Calculated properties

At the GFN1-xTB (tight binding) level, SnSi2 (I4/mmm) shows an E − E(I-4m2) of 38.85 meV atom⁻¹.